Simulation summary

Task: estimate the r²SCAN+rVV10 result for SiCl4 adsorption on AlN(10-10) bearing Al–NH2 and N–H terminations, one per top atom (molecularly adsorbed at 1.08 per nm²).
Answer: shortest bond from adsorbate Si to surface N 1.96 Å, shortest hydrogen bond (N-H···Cl, from the surface's H to the acceptor) 2.43 Å and largest change in Si-Cl bond length on adsorption 0.233 Å

Q: What does rev-vdW-DF2 give for adsorbed SiH4 on clean TiN(100) (molecularly adsorbed at 0.86 per nm²)?
A: The shortest bond from adsorbate Si to surface N is 1.77 Å.

Q: What does r²SCAN+rVV10 give for SiHCl3 adsorbed on Si(100)-(2×1), with one NH2 and one H on each dimer, and every NH2 on the same side of the row (coverage 0.85 per nm², intact) (remark: distant slab atoms move, so it may depend on the cell's size)?
A: The shortest bond from adsorbate Si to surface N is 2.06 Å, the shortest hydrogen bond (N-H···Cl, from the surface's H to the acceptor) is 2.49 Å, the largest change in Si-Cl bond length on adsorption is 0.132 Å and the largest change in Si-H bond length on adsorption is 0.016 Å.